Simulation summary

According to GGA-PBEsol, Ru₅Co₂ [C2/m, #12] (spin-parallel state) has a magnetic moment of 0.42 μB/atom.
At the r²SCAN level, TiCuB [P3̄m1, #164] (ε_biax = +1.5% in the (0001) plane) shows a lattice constant a of 3.031 Å, a lattice constant c of 8.886 Å, a density of 5.744 g/cm³, a mean distance to the nearest neighbour of 2.183 Å, a shortest distance from B to its first shell of neighbours of 1.750 Å and a longest distance from B to its first shell of neighbours of 1.750 Å.
At the HSEsol level, β-O [R3̄m, #166] (ε_biax = -2% in the (0001) plane) shows a largest spin moment on one atom of 0.830 μB.
At the HSE12s level, Cu₄SiGeTe₆ [Cm, #8] shows a volume of 26.9 Å³/atom.
At the r²SCAN level, La₂Pt₂CuAuZn₄ [P4̄m2, #115] (+2.25% strain along the [110] axis, no transverse cell relaxation) shows a calculated band gap of 0.00 eV.
At the PET-OMat-S (machine-learned potential) level, Lu₆MnAs₂ [P6̄2m, #189] shows a bulk modulus of 61 GPa.
At the DFT-LDA level, C₂₀H₁₇N₃O₃ [P1, #1] (external pressure of 2 GPa) (remark: doubtful) shows an electron effective mass of 4.11 m_e.
According to r²SCAN, CeZnCd [P6₃/mmc, #194] has a density of states within about 0.2 eV of the Fermi level of 1.189 states/eV per atom, a spin polarisation near the Fermi level of 66.63 % and a largest spin moment on one atom of 1.129 μB.